Simulation summary

| Compound | Space group | Case | Functional | Local magnetic moment on O [Bohr magnetons] |
|---|---|---|---|---|
| Co (cobalt) | Fm-3m | O in an interstitial position, supercell, N_sites = 108 | r2SCAN | 0.17 |